InAl<sub>2</sub>N<sub>3</sub>(010) surface (Imm2), 14.6 Å thick film / PET-OMat-S (machine-learned potential) / surface energy: 2.13 J/m²
Hf<sub>2</sub>RuAl<sub>3</sub> (P6<sub>3</sub>/mmc) / r2SCAN meta-GGA / lattice constant a: 5.224 Å / lattice constant c: 8.442 Å / density: 8.971 g/cm³ / mean distance to the nearest neighbour: 2.727 Å / shortest distance between two atoms: 2.595 Å
NaZnAsO<sub>4</sub> (I-4) / DFT (PBEsol) / lowest optical phonon at the zone centre (negative if imaginary): 111.7 cm⁻¹ / mean electronic relative permittivity: 3.006 / long-wavelength refractive index (mean over directions): 1.734 / birefringence (extraordinary less ordinary index): 0.025
TiNb<sub>2</sub>Ru<sub>3</sub>(11-20) surface (P-3m1), 4.4 Å thick film / HSE06 hybrid DFT (remark: doubtful: it includes the strain energy of another functional's geometry) / surface energy: 2.21 J/m²
HfTi<sub>2</sub>Fe<sub>3</sub>Ir<sub>2</sub>RhGa<sub>3</sub> (Cm) / OFR2 / density of states within about 0.4 eV of the Fermi level: 0.303 states/eV per atom
YLuN<sub>2</sub> (P-3m1) / SG4 / elastic constant C33: 356.9 GPa / elastic constant C44: 141.8 GPa / Poisson's ratio (Hill average): 0.188
Sr<sub>3</sub>SSe<sub>2</sub>(11-20) surface (P-3m1), 8.7 Å thick film / DFT-LDA / calculated band gap: 2.13 eV
RbFeS<sub>2</sub>(001) surface (C2/c), 9.5 Å thick film / DFT-LDA / electron affinity: 4.61 eV
Ti2AgCuAl2 (Amm2), neutral Ag vacancy (12-fold site), 36-atom cell / r2SCAN meta-GGA / density of states within about 0.4 eV of the Fermi level: 0.533 states/eV per atom / spin polarisation near the Fermi level: -1.76 % / net spin moment of the cell: 16.63 μB / largest spin moment on one atom: 1.323 μB
Ta<sub>2</sub>Co<sub>3</sub>Sn, (10-10) film, film thickness ~13 Å, plane indexed on the ordered lattice / HSE06 hybrid DFT / density of states within about 0.2 eV of the Fermi level: 0.647 states/eV per atom
VRuCoSi3 (R3m), Pd substituting for Ru, 1 in 4 / DFT (PBEsol) / substitution energy: -0.01 eV
NbPd<sub>3</sub> (P6<sub>3</sub>/mmc) / PET-OMat-S (machine-learned potential) / bulk modulus: 193 GPa
Ta<sub>5</sub>W<sub>4</sub>Ru(110) surface (P4/mmm), 4.5 Å thick film / r2SCAN meta-GGA / density of states within about 0.2 eV of the Fermi level: 1.225 states/eV per atom
ordered Ba<sub>0.5</sub>Ca<sub>0.5</sub>F (R-3m) / HSE06 hybrid DFT (remark: doubtful: it includes the strain energy of another functional's geometry) / formation energy: -3.00 eV per atom
InAlSe3, sheet / DFT-LDA (remark: doubtful) / ionization energy: 6.35 eV
Au3In, (001) film, about 10 Å thick / LDA+SOC / work function: 4.96 eV
Eu<sub>3</sub>Bi<sub>2</sub>S<sub>4</sub>F<sub>4</sub> (I4/mmm), sheet, 1 monolayer / HSE06+D3(BJ) / spin polarisation near the Fermi level: 75.65 % / largest spin moment on one atom: 6.875 μB
GeSi<sub>12</sub>C (R3m), Ga<sub>Ge</sub>, sublattice concentration 1/4 / DFT (PBEsol) / substitution energy: 0.46 eV
HfNb<sub>4</sub>MoN<sub>6</sub> (R3) / DFT-LDA / density of states within about 0.4 eV of the Fermi level: 0.225 states/eV per atom
CaLaAsSe(11-20) surface (R3m), 10.7 Å thick film / optB88-vdW / ionization energy: 3.78 eV
Pt<sub>3</sub>Au<sub>2</sub>(10-11) surface (R-3m), 9.7 Å thick film / TASK / density of states within about 0.2 eV of the Fermi level: 0.981 states/eV per atom
ZrS3 (P21/m) / GW (G0W0@r²SCAN) / calculated widest gap near the Fermi level: 2.150 eV / calculated gap between filled and empty levels: 2.150 eV; vs experimental value: optical gap = 2.17 eV (monoclinic, single crystal, optical transmission)
Rb<sub>2</sub>LiAlF<sub>6</sub>(11-20) surface (P-3m1), 8.8 Å thick film / HSE06 hybrid DFT / surface energy: 0.29 J/m²
HgSnBi<sub>2</sub>(110) surface (Fm-3m), 5.4 Å thick film / r2SCAN meta-GGA / surface energy: 0.15 J/m²
SnS<sub>2</sub> (R-3m), Pd<sub>Sn</sub> (site 2 of 2), sublattice concentration 1/12 / HSE06+D3(BJ) / calculated widest gap near the Fermi level: 1.732 eV / calculated gap between filled and empty levels: 1.732 eV; vs experimental value: undoped SnS2 (phase not stated): band gap = 2.18 eV (bulk)
SnMoSe<sub>3</sub>Te (P3m1), I<sub>Te</sub>, sublattice concentration 1/4 / r²SCAN+rVV10 / lattice constant a: 3.615 Å / lattice constant c: 12.94 Å / mean distance from the doped site to its 3 nearest neighbours: 2.768 Å / change in volume per atom: 0.515 %
V<sub>4</sub>C<sub>2</sub>Si (Cmcm), Sb<sub>Si</sub>, sublattice concentration 1/6 / DFT (PBEsol) / density of states within about 0.4 eV of the Fermi level: 0.626 states/eV per atom
Ca<sub>3</sub>FeN<sub>3</sub>(001) surface (Cmcm), 9.9 Å thick film / MS1 / ionization energy: 3.01 eV
PdFe<sub>3</sub>CuNi<sub>2</sub> (P1) / MACE-MPA-0 (machine-learned potential) / shear modulus (Hill average): 61.09 GPa / Young's modulus (Hill average): 163.1 GPa / highest zone-centre vibration of the computed cell: 230.1 cm⁻¹ / energy of mixing from PdCu4Ni2 and PdFe4Ni2 in the P-1 structure: -7.744 meV/atom / Poisson's ratio (Hill average): 0.335 / longitudinal speed of sound in a polycrystal: 5.295 km/s
RhAsS(001) surface (P2<sub>1</sub>3), 5.8 Å thick film / r2SCAN meta-GGA / surface energy: 1.12 J/m²
TaIr<sub>2</sub>(010) surface (Cmmm), 6.0 Å thick film / r2SCAN meta-GGA / surface energy: 3.32 J/m²
LaBiO2Se (P21/m), (010) surface, 8.1 Å film / HSEsol+SOC / calculated smallest direct gap: 2.732 eV